Calculated properties

DFT-r2SCAN gives Au4AgIn2Sn (space group Pmm2, orthorhombic) a cell volume per atom of 21 Å³/atom. DFT-PBE predicts that NaLi2CuS2 (space group P-6m2, hexagonal) (remark: doubtful) has a reciprocal of the direction-averaged inverse hole effective mass of 0.588 m0.